DFT results

| Crystal | Symmetry | Case | experimental value | Theory | Remark | Result |
|---|---|---|---|---|---|---|
| ε-Ag₃Sn | - | Sb substituting for Sn, 25% Sb doping | - | DFT (PBEsol) | - | lattice parameter along the a axis 4.777 Å; cell parameter along the b axis 5.926 Å; c 5.162 Å; ⟨dNN⟩ (dopant site, 12-fold coordination) 2.976 Å; relative change in volume per atom 0.597 % |
| LaScBr₄Cl₂ | Pm | - | - | DFT (PBEsol) | doubtful: the cell and its end members may not have kept one structure | E_mix (ref. LaBr₂Cl and ScBr₂Cl, both Pm) 68.28 meV atom⁻¹ |
| Au₃Ag₃Sn₂ | Amm2 | In substituting for Au (site 2 of 2), 1 in every 12 substituted | - | r2SCAN meta-GGA | doubtful: it includes the strain energy of another functional's geometry | ΔE_sub 0.26 eV |
| stishovite (SiO₂) | P4₂/mnm | (001) face, t_film = 12.1 Å | SiO2 (phase not stated): electron affinity = 0.9 eV | PBEsol+D3 | - | conduction band minimum below the vacuum level 4.07 eV |
| anti-CdI2-type Ti₂O | - | (112̄0) face, t_film = 6.0 Å | - | DFT-LDA | - | vacuum work function 3.41 eV |
| Hf2Al3 | Fdd2 | neutral Al vacancy (11-fold site), 30-atom cell, Hf-rich | - | DFT (PBEsol) | - | formation enthalpy 1.80 eV |
| m-ZrO₂ | - | (001) face, t_film = 10.4 Å | - | DFT (PBEsol) | - | valence band maximum below the vacuum level 7.05 eV |
| NiZnAl₄ | I422 | - | - | DFT (PBEsol) | without LO-TO splitting | highest-frequency Γ mode without LO–TO splitting 335 1/cm |